DFT results

ordered GaTe₀.₅S₀.₅ (P3m1, No. 156), ordering with P3m1 symmetry, 17% of pairs unlike / PBEsol+D3(BJ) (remark: doubtful: it includes the strain energy of another functional's geometry) / heat of formation: -0.43 eV atom⁻¹